{"formula": "dissociative electron attachment to gas-phase Si(CF3)F2 forming CF3⁻ and SiF2", "xc": "ωB97M-V//ωB97X-D3(BJ)", "remark": "not checked against measurements", "thermochemical threshold energy at 0 K [eV]": -0.54}
{"formula": "gas-phase dissociative ionization e⁻ + CoCl2(NMe3) → CoCl(NMe3)⁺ + Cl + 2 e⁻", "xc": "PBE0-D3(BJ)//ωB97X-D3(BJ)", "remark": "not checked against measurements", "thermochemical threshold energy at 0 K [eV]": 10.67}
{"formula": "gas-phase dissociative electron attachment e⁻ + CH3CO → CMe + O⁻", "case": "parent molecule: acetyl radical", "xc": "r²SCAN-D4//ωB97X-D3(BJ)", "remark": "not checked against measurements", "thermochemical threshold energy at 0 K [eV]": 6.45}
{"formula": "gas-phase dissociative ionization e⁻ + AuMe(PF3) → AuMe⁺ + PF3 + 2 e⁻", "xc": "r²SCAN-D4//ωB97X-D3(BJ)", "remark": "not checked against measurements", "thermochemical threshold energy at 0 K [eV]": 11.07}
{"formula": "gas-phase dissociative electron attachment e⁻ + Mo(iPrCp)H2 → Mo(iPrCp)H + H⁻", "xc": "ωB97M-V//ωB97X-D3(BJ)", "remark": "not checked against measurements; a ground state's spin is unsure", "thermochemical threshold energy at 0 K [eV]": 2.07}
{"formula": "the gas-phase dissociative electron attachment e⁻ + InMe2(NiPr2) → InMe(NiPr2) + CH3⁻", "xc": "B2GP-PLYP-D3(BJ)//ωB97X-D3(BJ)", "remark": "not checked against measurements", "thermochemical threshold energy at 0 K [eV]": 2.70}
{"formula": "gas-phase dissociative electron attachment e⁻ + tmeda → (CH3)2NCH2CH2⁻ + NMe2", "case": "parent molecule: tetramethylethylenediamine", "xc": "r²SCAN-D4//ωB97X-D3(BJ)", "remark": "not checked against measurements", "thermochemical threshold energy at 0 K [eV]": 2.78}
{"formula": "polar dissociation of an isolated RuH2(PF3)2 molecule to RuH(PF3)2⁺ and H⁻ by electron impact", "xc": "ωB97M-V//ωB97X-D3(BJ)", "remark": "not checked against measurements", "thermochemical threshold energy at 0 K [eV]": 9.35}
{"formula": "dissociative ionization of gaseous BH by electron impact to give B + H⁺ + 2 e⁻", "xc": "CCSD(T)//ωB97X-D3(BJ)", "remark": "not checked against measurements", "thermochemical threshold energy at 0 K [eV]": 17.10}
{"formula": "gas-phase dissociative electron attachment e⁻ + InH(OEt) → In(OEt)⁻ + H", "xc": "r²SCAN-D4//ωB97X-D3(BJ)", "remark": "not checked against measurements", "thermochemical threshold energy at 0 K [eV]": 0.71}
{"formula": "gas-phase dissociative ionization e⁻ + PtMe3(OH) → PtMe3 + OH⁺ + 2 e⁻", "xc": "CCSD(T)//ωB97X-D3(BJ)", "remark": "not checked against measurements", "thermochemical threshold energy at 0 K [eV]": 16.12}
{"formula": "the gas-phase dissociative ionization e⁻ + GaCl(NMe2)2 → Ga(NMe2)2 + Cl⁺ + 2 e⁻", "xc": "ωB97M-V//ωB97X-D3(BJ)", "remark": "not checked against measurements", "thermochemical threshold energy at 0 K [eV]": 17.56}
{"formula": "gas-phase ion-pair formation e⁻ + RhCp(CO)(NCMe) → RhCp(CO)⁻ + MeCN⁺ + e⁻", "case": "NCMe: acetonitrile", "xc": "ωB97M-V//ωB97X-D3(BJ)", "remark": "not checked against measurements", "thermochemical threshold energy at 0 K [eV]": 11.67}
{"formula": "gas-phase ion-pair formation e⁻ + MoCp(CO)2(NO) → Mo(CO)2(NO)⁺ + Cp⁻ + e⁻", "xc": "r²SCAN-D4//ωB97X-D3(BJ)", "remark": "not checked against measurements", "thermochemical threshold energy at 0 K [eV]": 10.02}
{"formula": "gas-phase dissociative ionization e⁻ + Hdmamp → (CH3)2NCH2C(CH3)2 + OH⁺ + 2 e⁻", "case": "parent molecule: 1-dimethylamino-2-methyl-2-propanol", "xc": "PBE0-D3(BJ)//ωB97X-D3(BJ)", "thermochemical threshold energy at 0 K [eV]": 16.78}
{"formula": "gas-phase ion-pair formation e⁻ + i-C3F7I → i-C3F7⁺ + I⁻ + e⁻", "case": "parent molecule: heptafluoro-2-iodopropane", "xc": "ωB97M-V//ωB97X-D3(BJ)", "remark": "not checked against measurements", "thermochemical threshold energy at 0 K [eV]": 9.08}
{"formula": "gas-phase dissociative electron attachment e⁻ + Ti(C5Me5)(OMe)3 → Ti(OMe)3⁻ + C5Me5", "xc": "PBE0-D3(BJ)//ωB97X-D3(BJ)", "remark": "not checked against measurements", "thermochemical threshold energy at 0 K [eV]": 2.91}
{"formula": "electron-attachment-induced cleavage of vapor-phase InCl3(OH2) into neutral InCl2(OH2) and the atomic chlorine anion", "xc": "B2GP-PLYP-D3(BJ)//ωB97X-D3(BJ)", "remark": "not checked against measurements", "thermochemical threshold energy at 0 K [eV]": 0.29}
{"formula": "gas-phase dissociative ionization e⁻ + InMe(tBu) → In(tBu) + CH3⁺ + 2 e⁻", "xc": "PBE0-D3(BJ)//ωB97X-D3(BJ)", "remark": "not checked against measurements", "thermochemical threshold energy at 0 K [eV]": 11.18}
{"formula": "gas-phase dissociative ionization e⁻ + AlH(NEtMe) → Al(NEtMe)⁺ + H + 2 e⁻", "xc": "CCSD(T)//ωB97X-D3(BJ)", "remark": "not checked against measurements", "thermochemical threshold energy at 0 K [eV]": 9.57}
{"formula": "gas-phase dissociative ionization e⁻ + MeNHNH2 → CH3NNH2⁺ + H + 2 e⁻", "case": "parent molecule: methylhydrazine", "xc": "r²SCAN-D4//ωB97X-D3(BJ)", "thermochemical threshold energy at 0 K [eV]": 10.19}
{"formula": "gas-phase ion-pair formation e⁻ + AlMe2I → AlMe2⁺ + I⁻ + e⁻", "xc": "r²SCAN-D4//ωB97X-D3(BJ)", "remark": "not checked against measurements", "thermochemical threshold energy at 0 K [eV]": 6.96}
{"formula": "the gas-phase ion-pair formation e⁻ + IrI(CO) → Ir(CO)⁺ + I⁻ + e⁻", "xc": "B2GP-PLYP-D3(BJ)//ωB97X-D3(BJ)", "remark": "not checked against measurements; a ground state's spin is unsure", "thermochemical threshold energy at 0 K [eV]": 8.07}
{"formula": "the gas-phase dissociative electron attachment e⁻ + hfac → CF3C(O)CHCO⁻ + CF3", "case": "parent molecule: the neutral radical of the hexafluoroacetylacetonato ligand", "xc": "ωB97M-V//ωB97X-D3(BJ)", "remark": "not checked against measurements", "thermochemical threshold energy at 0 K [eV]": -0.17}
{"formula": "gas-phase dissociative ionization e⁻ + ZnCl(iPr-amd) → Zn(iPr-amd)⁺ + Cl + 2 e⁻", "case": "iPr-amd: N,N'-diisopropylacetamidinato", "xc": "B2GP-PLYP-D3(BJ)//ωB97X-D3(BJ)", "remark": "not checked against measurements", "thermochemical threshold energy at 0 K [eV]": 10.98}
{"formula": "the gas-phase dissociative ionization e⁻ + SeCl(SMe) → SeCl + SMe⁺ + 2 e⁻", "xc": "PBE0-D3(BJ)//ωB97X-D3(BJ)", "remark": "not checked against measurements", "thermochemical threshold energy at 0 K [eV]": 11.59}
{"formula": "the gas-phase dissociative ionization e⁻ + RuCl(OH) → RuCl⁺ + OH + 2 e⁻", "xc": "CCSD(T)//ωB97X-D3(BJ)", "remark": "not checked against measurements", "thermochemical threshold energy at 0 K [eV]": 12.05}
{"formula": "gas-phase dissociative ionization e⁻ + TeH(vinyl) → TeH⁺ + C2H3 + 2 e⁻", "xc": "r²SCAN-D4//ωB97X-D3(BJ)", "remark": "not checked against measurements", "thermochemical threshold energy at 0 K [eV]": 11.47}
{"formula": "the gas-phase dissociative electron attachment e⁻ + PH2(NH2) → PH2 + NH2⁻", "xc": "PBE0-D3(BJ)//ωB97X-D3(BJ)", "remark": "not checked against measurements", "thermochemical threshold energy at 0 K [eV]": 2.59}
{"formula": "polar dissociation of an isolated GeHFCl2 molecule to GeHFCl⁺ and Cl⁻ by electron impact", "xc": "PBE0-D3(BJ)//ωB97X-D3(BJ)", "remark": "not checked against measurements", "thermochemical threshold energy at 0 K [eV]": 9.02}
{"formula": "dissociative electron attachment to gas-phase RuI(CO)3 yielding Ru(CO)3⁻ + I", "xc": "CCSD(T)//ωB97X-D3(BJ)", "remark": "not checked against measurements", "thermochemical threshold energy at 0 K [eV]": 0.62}
{"formula": "gas-phase reaction e + IrH(CO) → Ir(CO) + H⁺ + 2e", "xc": "r²SCAN-D4//ωB97X-D3(BJ)", "remark": "not checked against measurements; includes a large, rough spin-orbit shift", "thermochemical threshold energy at 0 K [eV]": 16.41}